According to r²SCAN+rVV10, a surface Al atom (bonded to 8 Al, and to Mo of the adsorbate; 0.1 Å below the adsorbate-free surface's top heavy atom) beside reacted MoF6 (split into F4Mo (on Al) and 2 × F (on Al)) on adsorbate-free Al(111) (coverage = 0.91/nm2) (remark: other products may be lower) has a shortest bond length Al-Al of 2.72 Å, a longest bond length Al-Al of 2.88 Å and a bond length Al-Mo (to the adsorbate) of 2.46 Å.